According to r2SCAN+rVV10, RuO4 adsorbed on a full inhibitor layer of pivalic acid (bound by tBuCOOH → C5H9O2* + ½ H2; 3.4 per nm²), less one molecule per cell, on clean Cu(111) (1.48 nm² supercell) (remark: the inhibitors move aside, over an unknown barrier) has a shortest distance from the molecule's O to the surface's Cu of 1.96 Å, a height of the precursor Ru atom above the topmost heavy atom of the undisturbed layer of -2.4 Å and a total Bader charge of the adsorbed molecule of -2.01 e.